At the harmonic transition-state theory on rev-vdW-DF2 level, *N2H4 → *NH2NH + *H on Ir(111) predosed with chlorine to 7.8 atoms nm⁻² (cell cross-section 1.03 nm^2) (remark: this method missed its lab check on clean surfaces' barriers; the layer rearranges into a higher form than its reference, and a lower one may exist; the barrier may be too high, as the path starts above the reactants' lowest state; the search may have missed a lower arrangement of the layer) shows a log10 k_fwd (s⁻¹) at 200 °C of -2.5, a log10 k_fwd (s⁻¹) at 300 °C of 0.3 and a log10 k_fwd (s⁻¹) at 400 °C of 2.3.
According to harmonic transition-state theory on r2SCAN+rVV10//rev-vdW-DF2, Rh(acac)(CO)2* dissociation on Rh(100) (forming Rh(CO)2* + acac*) (acac: acetylacetonate) (remark: the same calculation in rev-vdW-DF2 missed its lab check on barriers) has a log10 k_fwd (s⁻¹) at 200 °C of 2.3, a log10 k_fwd (s⁻¹) at 300 °C of 4.4, a log10 k_fwd (s⁻¹) at 400 °C of 5.8, a log10 of the reverse rate constant in s⁻¹ at 300 °C, per site at unit coverages of 5.4 and a log10 of the reactive sticking coefficient at 300 °C of 0.0.